First-principles data

| crystal | space group | system | functional | result |
|---|---|---|---|---|
| Fe2TaZr | P4/mmm, no. 123 | - | rSCAN | electronic DOS in a window of about ±0.2 eV centered on the Fermi energy 0.676 states/eV per atom; average Fermi velocity 4.008 10⁵ m/s; spin polarization around the Fermi energy 26.18 %; max. atomic spin moment ms 1.397 μB |
| Ge4PdPt | P4/mmm, no. 123 | - | r²SCAN | electronic DOS in a window of about ±0.2 eV centered on the Fermi energy 0.356 states/eV per atom |
| TaRh7 | Fm-3m | - | OFR2 | electronic DOS in a window of about ±0.2 eV centered on the Fermi energy 0.969 states/eV per atom |
| AlAsBSb | Pmm2, no. 25 | +4.5% axial strain along [001] at fixed cross-section | rSCAN | electronic DOS in a window of about ±0.2 eV centered on the Fermi energy 0.062 states/eV per atom |